{"formula": "HCl attack on an AlCl2(H2O)-OAl(OH)2(H2O) cluster representing Al2O3 with Al–O bond rupture in aqueous medium", "case": "extra explicit H2O: 3, etchant: 1 mol/L, preassociated, pathway: metal binds incoming ligand first", "xc": "ωB97M-V/C-PCM//B3LYP-D4", "remark": "this method missed its lab check; the change with temperature is unreliable; the metal has fewer neighbors than in many solids, so may react far more easily than its film; the metal may hold too few waters; ωB97M-V's barriers on metals are below measured ones; forms with a further bridge, which can be much lower, were left out", "log10 k (Eyring, per bond, k in s⁻¹, 80 °C, 1 M preassociated etchant)": 3.9}
{"formula": "rupture of the Si–O linkage of Si(CH2CH2CF3)(CH3)2–OSiH3 by aqueous HF accompanied by H3O⁺, as a cluster model of a silylated oxide or low-k film", "case": "3 additional explicit water molecules, 1 M preassociated etchant, direct pathway without adduct formation", "xc": "r2SCAN-D4/SMD//B3LYP-D4", "remark": "this method missed its lab check; the change with temperature is unreliable", "log10 k (Eyring, per bond, k in s⁻¹, 80 °C, 1 M preassociated etchant)": -1.7}
{"formula": "Si–F cleavage reaction of Si(OH)3-F with OH⁻ in water", "case": "with 2 extra explicit water molecules and 1 M etchant, via an associative route", "xc": "PBE0-D3(BJ)/SMD//B3LYP-D4", "remark": "this method missed its lab check; the change with temperature is unreliable", "common logarithm of the transition-state theory (TST) rate per bond per second in 1 molar etchant at 80 °C": 5.0}
{"formula": "aqueous Hf-O scission with F⁻ as the etching species (Hf(OH)3-OHf(OH)3 cluster for HfO2)", "case": "3 extra explicit H2O, [etchant] = 1 M, incoming ligand coordinates to the metal first", "xc": "LC-ωPBE-D3(BJ)/SMD//B3LYP-D4", "remark": "this method missed its lab check; the change with temperature is unreliable; the metal has fewer neighbors than in many solids, so may react far more easily than its film; the metal may hold too few waters; ωB97M-V's barriers on metals are below measured ones; forms with a further bridge, which can be much lower, were left out", "common logarithm of the transition-state theory (TST) rate per bond per second in 1 molar etchant at 80 °C": 3.9}
{"formula": "HBr attack on an Al(OH)2(H2O)-AsH2 cluster representing AlAs with Al–As bond rupture in aqueous medium", "case": "3 additional explicit water molecules, 1 M preassociated etchant, direct pathway without adduct formation", "xc": "LC-ωPBE-D3(BJ)/SMD//B3LYP-D4", "remark": "this method missed its lab check; the change with temperature is unreliable; the metal has fewer neighbors than in many solids, so may react far more easily than its film; the metal may hold too few waters; ωB97M-V's barriers on metals are below measured ones", "log10 k (Eyring, per bond, k in s⁻¹, 80 °C, 1 M preassociated etchant)": 6.9}
{"formula": "aqueous cleavage of the Sn-O bond of Sn(OH)3-OSn(OH)2CH3 (a cluster model of a tin-oxo resist) by OH⁻", "case": "with 3 extra water molecules treated explicitly, 1 mol L⁻¹ etchant, via hydrolysis", "xc": "LC-ωPBE-D3(BJ)/SMD//B3LYP-D4", "remark": "this method missed its lab check; the change with temperature is unreliable; the metal has fewer neighbors than in many solids, so may react far more easily than its film; the metal may hold too few waters; ωB97M-V's barriers on metals are below measured ones; forms with a further bridge, which can be much lower, were left out", "common logarithm of the transition-state theory (TST) rate per bond per second in 1 molar etchant at 80 °C": 7.4}
{"formula": "HF attack on a Sc(OH)2(H2O)-NHSc(OH)2(H2O) cluster representing ScN with Sc–N bond rupture in aqueous medium", "case": "3 extra explicit H2O, [etchant] = 1 M, incoming ligand coordinates to the metal first", "xc": "PBE0-D3(BJ)/SMD//B3LYP-D4", "remark": "this method missed its lab check; the change with temperature is unreliable; the metal has fewer neighbors than in many solids, so may react far more easily than its film; the metal may hold too few waters; ωB97M-V's barriers on metals are below measured ones; forms with a further bridge, which can be much lower, were left out", "common logarithm of the transition-state theory (TST) rate per bond per second in 1 molar etchant at 80 °C": 5.6}
{"formula": "wet-etch step in which aqueous HF2⁻ breaks the Si-H bond of the silicon model cluster SiH(SiH3)2-H", "case": "1 further explicit water, etchant at 1 mol/L, associative path", "xc": "DLPNO-CCSD(T)/CBS//B3LYP-D4 plus ωB97M-V/SMD solvation", "remark": "this method missed its lab check; rough, as its top isn't a saddle; with so few waters the barrier may be far off", "common logarithm of the transition-state theory (TST) rate per bond per second in 1 molar etchant at 25 °C": -3.4}
{"formula": "the aqueous cleavage of the Ge-O bond of Ge(OH)3-OSiH3 (a cluster model of SiGe's oxide) by water", "case": "2 further explicit waters, in pure water, associative path", "xc": "ωB97M-V/C-PCM//B3LYP-D4", "remark": "this method missed its lab check; the change with temperature is unreliable", "lg(k/s⁻¹) per bond from Eyring theory in pure H2O at 80 °C": 0.8, "lg(k/s⁻¹) per bond from Eyring theory in pure H2O at 160 °C": 1.1}
{"formula": "the aqueous cleavage of the Si-C bond of Si(OH)3-CH2F (a cluster model of a low-k film, as made or after a plasma) by OH⁻", "case": "3 further explicit waters, etchant at 1 mol/L, associative path", "xc": "PBE0-D3(BJ)/SMD//B3LYP-D4", "remark": "this method missed its lab check; the change with temperature is unreliable", "common logarithm of the transition-state theory (TST) rate per bond per second in 1 molar etchant at 80 °C": -3.7}
{"formula": "H3PO4 attack on a Zr(OH)3-OZr(OH)3 cluster representing ZrO2 with Zr–O bond rupture in aqueous medium", "case": "no added explicit water, 1 mol L⁻¹ etchant, pathway initiated by coordination of the incoming group at the metal", "xc": "ωB97M-V/C-PCM//B3LYP-D4", "remark": "this method missed its lab check; the change with temperature is unreliable; the metal has fewer neighbors than in many solids, so may react far more easily than its film; the metal may hold too few waters; ωB97M-V's barriers on metals are below measured ones; forms with a further bridge, which can be much lower, were left out", "common logarithm of the transition-state theory (TST) rate per bond per second in 1 molar etchant at 80 °C": 1.2, "common logarithm of the transition-state theory (TST) rate per bond per second in 1 molar etchant at 160 °C": 3.4}
{"formula": "the aqueous cleavage of the Si-N bond of SiF3-N(SiH3)2 (a cluster model of silicon nitride) by acid hydrolysis with H3O⁺", "case": "1 further explicit water, etchant at 1 mol/L, associative path", "xc": "r2SCAN-D4/SMD//B3LYP-D4", "remark": "this method missed its lab check; the change with temperature is unreliable; with so few waters the barrier may be far off; ωB97M-V's Si-N barriers are far below those from measured etch rates", "common logarithm of the transition-state theory (TST) rate per bond per second in 1 molar etchant at 80 °C": -2.2, "common logarithm of the transition-state theory (TST) rate per bond per second in 1 molar etchant at 160 °C": -0.8}